Calculated properties

H-terminated Si(110) (one H per surface Si) after addition of 4.8 HCl per nm², recoil ejection of Cl from the surface, Cl recoil perpendicular to and away from the surface, outermost site, 1 Cl–Si surface bond, cell area 1.25 nm², 0 K / r2SCAN molecular dynamics (remark: this method missed its lab check on differences between elements' cohesive energies; from the kinematics of one elastic head-on hit from behind, so not a sputtering threshold) / minimum He ion energy needed to transfer the threshold recoil energy: 12.7 eV / minimum Ne ion energy needed to transfer the threshold recoil energy: 5.02 eV / minimum Ar ion energy needed to transfer the threshold recoil energy: 4.66 eV / minimum Kr ion energy needed to transfer the threshold recoil energy: 5.56 eV / minimum Xe ion energy needed to transfer the threshold recoil energy: 6.93 eV / threshold electron energy for knock-on ejection: 70.2 keV